Computed values

Formula  Symmetry  Case  Theory  Remark  Result
Ga2SSe bilayer of GaSe-type layers in AbbA BccB stacking, the lower layer S-Ga-Ga-Se and the upper Se-Ga-Ga-S from the bottom  -  stacking order: bottom → top, anions: uppercase  DFT (LDA)  not checked against measurements  valence band maximum relative to the vacuum above -5.947 eV; conduction band minimum relative to the vacuum above -4.171 eV
NaCl-type GaN with 6.25% Zn and 2.08% W substitution on the cation sublattice  -  no applied stress, one SQS realization with cell contents Ga44Zn3WN48  DFT (LDA)  the same calculation in r2SCAN+rVV10 missed its lab check  energy relative to the wurtzite phase 806.5 meV per formula unit
the gas-phase dissociative ionization e⁻ + MgCp(SiH3) → Mg(SiH3)⁺ + Cp + 2 e⁻  -  -  PBE0-D3(BJ)//ωB97X-D3(BJ)  not checked against measurements  thermochemical threshold energy at 0 K 10.07 eV
TaN  P-6m2  free-standing 1.3 nm thick (0001) film, 9 atomic layers, both faces Ta-terminated, with 6.7 O atoms/nm² adsorbed in an ordered layer on the top face  DFT (r2SCAN)  not checked against measurements; for the clean film: magnetic here, unlike the bulk, perhaps spuriously; for the clean film: not relaxed again in its lowest spin state  adsorption energy per O atom (against ½ O2, negative if bound, without zero-point energy) -5.69 eV
HfZrO4 (HZO)  Pc  V_Hf, total spin moment of 1 μB in the -1 charge state and 0 μB in the -2 charge state  DFT (r2SCAN)  such values missed their lab check  relaxation energy (charge -1, from the geometry of charge -2) 1.00 eV; Huang Rhys factor (charge -1, from the geometry of charge -2) 24; effective phonon energy (charge -1, along the -1/-2 configuration coordinate) 35 meV; relaxation energy (charge -2, from the geometry of charge -1) 1.44 eV; Huang Rhys factor (charge -2, from the geometry of charge -1) 33; effective phonon energy (charge -2, along the -1/-2 configuration coordinate) 38 meV
oxygen interstitial (O_i) in amorphous In-Ga oxide with In:Ga = 3:1  -  site whose q = 0 relaxed structure is a peroxide, cation distances 2.11 Å (In) and 2.13 Å (In) for one O, 2.12 Å (In) and 2.14 Å (Ga) for the other  hybrid DFT (HSE06)  a learned potential made the glass; not checked against measurements, and a related check on crystals missed; the RPA puts such levels lower in energy; one site in one model; includes a lasting rearrangement of the glass  transition level below conduction band (0/-2) 0.82 eV
rutile germanium dioxide  -  Ni_Ge, charge -1, spin 1/2, about D2h symmetry, nucleus: O with 3 Ge at 1.86 to 1.89 Å, 4.38 Å from the atom with the most spin, mean of 2 alike  hybrid DFT (HSE06)  -  principal ¹⁷O hyperfine value (smallest in size) -8.02 MHz; principal ¹⁷O hyperfine value (middle in size) -8.06 MHz; principal ¹⁷O hyperfine value (largest in size) -11.4 MHz; core-polarization part of the isotropic ¹⁷O hyperfine coupling 0.63 MHz
amorphous In-Ga-Zn oxide (In:Ga:Zn = 2:3:1)  -  Ga atom (neighbours O at 1.88, 1.92 and 1.95 Å; H at 1.51 Å; nearest metal Ga at 3.05 Å; 1.51 Å from the defect) at an O vacancy holding one H (charge -1; as H on metal; the missing O was bonded to 2 In and 2 Ga; nearest metals In at 1.6 Å, In at 2.1 Å, Ga at 2.2 Å, Ga at 2.3 Å and Zn at 3.4 Å)  DFT (r2SCAN)  not checked against measurements; a learned potential made the glass; metals trap two of the electrons, and in HSE06 such forms are almost never as stable as charge +1; without the cell's charged background, about 0.2 eV higher per unit of positive charge; with the core hole its sign may differ  initial-state Ga 1s binding-energy shift (relative to its element's mean in the defect-free film) 0.28 eV; initial-state Ga 1s binding-energy shift (relative to the same atom without the defect) -0.26 eV
bare InAs(110)  -  C atom (in CH3; bonded to 3 H, and to In of the surface) of the adsorbed product of the step AlMe3 → AlMe2* + Me*, coverage 0.64 per nm²  r²SCAN on r²SCAN+rVV10 geometries  the product may have lower forms  Bader charge of C (ground state) -0.31 e; Bader charge of C (with the core hole, counting its charge) -1.20 e; adsorbate's gain of Bader electrons with the core hole (which overstates the charge transfer) 0.45
MoTe2 (2H polytype, P63/mmc) containing 4.1×10²⁰ Br atoms per cm³ on 1.56% of its Te lattice sites  -  bulk, neutral dopants in a periodic supercell, pristine r2SCAN+rVV10 lattice constants, 3m site symmetry, SOC neglected  TASK on r²SCAN+rVV10 geometries  the same calculation in HSE06 missed its lab check; another form is close in energy, and other methods may prefer it  optical effective mass along c (undoped host with as many electrons in rigid bands) 1.20 m_e; optical effective mass perpendicular to c (undoped host with as many electrons in rigid bands) 0.593 m_e
amorphous In-Ga mixed oxide with a molar In-to-Ga ratio of 2:1  -  O atom (bonded to 1 In and 2 Ga; 2.62 Å from the defect) at an O vacancy holding two H (charge 0; as two H on metals; the missing O was bonded to 1 In and 2 Ga; nearest metals Ga at 2.0 Å, Ga at 2.1 Å, In at 2.4 Å, In at 2.9 Å and Ga at 3.6 Å)  HSE06 on r²SCAN geometries  such values missed their lab check; a learned potential made the glass  quadrupole coupling C_Q of ¹⁷O 6.22 MHz
β-Ga2O3  C2/m  C on O's site next to a vacancy of O, on the O site with 3 Ga neighbours at a mean 1.91 Å and the O site with 4 Ga neighbours at a mean 2.01 Å, net spin 1 μB at charge +1 and 0 μB at charge 0, in a metastable form at charge 0  hybrid DFT (HSE06)  one charge is never the lowest (negative U)  mass-weighted displacement ΔQ between the charge states (+1/0) 3.79 amu^½ Å; largest displacement of an atom between the charge states (+1/0) 0.43 Å
a bilayer of GaSe-type GaInSe2 (Se-In-Ga-Se from the bottom) on ZrSe2 in AbC BaaB stacking  -  sites lettered from the bottom, anions in capitals, strained to a common lattice  HSE06-D3(BJ) on r²SCAN+rVV10 geometries  not checked against measurements  electrostatic potential step (vacuum above minus below) 255.5 mV
an extra V atom in amorphous W64B20N16  -  relaxed from the largest voids, mean over sites  RPBE on r²SCAN geometries  not checked against measurements; a learned potential made the glass  solution energy (against bulk V) -0.36 eV
the reaction Ni(C2H5)Cl* → NiCl* + C2H5* on Al-terminated NiAl(100)  -  -  harmonic transition-state theory on r²SCAN+rVV10//rev-vdW-DF2  the same calculation in rev-vdW-DF2 missed its lab check on barriers  log10 of the forward rate constant in s⁻¹ (200 °C) 7.3; log10 of the forward rate constant in s⁻¹ (300 °C) 8.4; log10 of the forward rate constant in s⁻¹ (400 °C) 9.1; log10 of the backward rate constant in s⁻¹ (300 °C, per site at unit coverages) 7.2
amorphous 3:2:1 indium-gallium-zinc oxide  -  O atom (bonded to 2 In and 1 Ga; 2.32 Å from the defect) at interstitial H (charge -1; as H on metal; nearest metals Ga at 1.7 Å, Zn at 1.7 Å, Ga at 2.4 Å, In at 2.9 Å and In at 2.9 Å)  DFT (r2SCAN)  such values missed their lab check; a learned potential made the glass; usually not the lowest form at this charge  quadrupole coupling C_Q of ¹⁷O 5.66 MHz; field-gradient asymmetry η 0.78
the reaction Al(N(CH3)2)(hfac)* → Al(hfac)* + N(CH3)2* on Al/Cu-terminated θ-CuAl2(101)  -  hfac: hexafluoroacetylacetonate  r²SCAN+rVV10//rev-vdW-DF2  the same calculation in rev-vdW-DF2 missed its lab check  activation barrier from the adsorbed reactant 1.08 eV
α-cristobalite SiO2(101) surface with 4.9 single silanol groups per nm²  -  O atom (in C6H15O6Si; bonded to 2 O) of the adsorbed product of the step O-Si(OEt)3* + O3 → O-Si(OEt)2(OCHMe-OOOH)* (earlier: Si(OEt)4 binds at O-H and loses OEt as EtOH), adsorbed at a surface density of 0.61 × 10¹⁴ per cm²  HSE06 ΔSCF on r²SCAN+rVV10 geometries  not checked against measurements; the product may have lower forms; less sure, as electrons probably drifted into a level that the hole pulls down  core-level O 1s binding-energy shift (relative to O bonded to 2 O in gaseous O3) -6.37 eV
wurtzite gallium nitride  -  (V_N–Fe_Ga) defect complex, μ_tot(q = +3) = 5 μB, μ_tot(q = +2) = 4 μB, q = +2 in a metastable atomic configuration  HISS  such values missed their lab check  emission width at 0 K (electron capture at charge +3) 0.46 eV
CdMg3Te4  P-43m  As_i, ordered alloy  r²SCAN+rVV10 with HSE06 band edges  a lower state may be missing; a charge may not be stable  zero phonon line (hole capture at charge 0) 1.38 eV; relaxation energy (hole capture at charge 0) 1.17 eV
F⁻ attack on Si(OH)3-CH2Si(OH)3 (a cluster representing SiC or SiCO) with Si–C cleavage in water  -  associative attack at 1 molar etchant, with 3 more water molecules included explicitly  ωB97M-V/SMD//B3LYP-D4  this method missed its lab check; the change with temperature is unreliable  Gibbs energy barrier at 80 °C (largest rise from the reactants or any minimum reached first) 138.2 kJ/mol; log10 of the Eyring rate per bond in s⁻¹ (80 °C, 1 mol/L of etchant) -7.6
amorphous SiO2 with one OH group to six Si (modelled as Si36O75H6)  -  reaction Si-OH + CH3OH → Si-OCH3 + H2O of one molecule with one Si-OH bond, at one 1.61 Å bond picked as typical, with the attacked Si bonded to 4 O, and the leaving O to 1 H and 1 Si at an angle of 123° to the bond  transition-state theory on r²SCAN+rVV10  not checked against measurements; the glass is a bond-switching model; other bonds change too; no tunnelling or back reaction  log10 of the rate per bond in s⁻¹ (in equilibrium with the gas at 1 bar, 400 °C) -4.0; log10 of the rate per bond in s⁻¹ (in equilibrium with the gas at 1 bar, 900 °C) -0.6
Cl adsorbed on clean In0.5Ga0.5As(110), coverage 5.5 nm⁻²  -  removal of one surface atom as AsCl3(g), lateral cell area of 1.46 nm²  rev-vdW-DF2//r²SCAN+rVV10  not checked against measurements; a rebuilt layer, which a real surface needn't reach; an upper bound; the alloy is an ordered stand-in  removal energy (at the easiest site found, with any ligands taken from the surface) 3.19 eV
amorphous 1:1:2 indium-gallium-zinc oxide  -  O atom (bonded to 2 In and 2 Ga; to 1 In and 2 Ga without the defect; 3.05 Å from the defect) at an O vacancy (charge +2; the missing O was bonded to 1 In and 2 Zn; nearest metals Zn at 2.0 Å, Zn at 2.4 Å, In at 2.7 Å, Ga at 3.1 Å and Ga at 3.5 Å)  HSE06 on r²SCAN geometries  such values missed their lab check; a learned potential made the glass  quadrupole coupling C_Q of ¹⁷O -3.78 MHz